YAlSi [I41md, no. 109] by HSE06 -> density of states N(E) averaged over approximately EF ± 0.4 eV 0.167 states/eV per atom